bare Cu(111), ordered monolayer of the thiol C11H24S (R-SH → RS* + ½ H2, R = undecyl) | BEEF-vdW on rev-vdW-DF2 geometries (remark: this kind of calculation missed its lab check; without the metal adatoms that real thiolates bind) | packing density with the lowest energy per molecule (out of 3.64, 4.55 and 5.21): 4.55 molecules/nm²